Calculated properties

With r²SCAN, we obtain for an In atom (bonded to 5 O; 2.39 Å from the defect) at interstitial H (charge +1; as a hydroxyl; nearest metals In at 2.4 Å, Zn at 2.6 Å, In at 2.6 Å, In at 2.9 Å and Ga at 3.0 Å) in amorphous indium gallium zinc oxide with an atomic ratio of In:Ga:Zn = 3:1:1 (remark: such values missed their lab check, which had only other elements; a learned potential made the glass) an indium-115 quadrupolar coupling C_Q of 224 MHz and an EFG asymmetry parameter η of 0.28.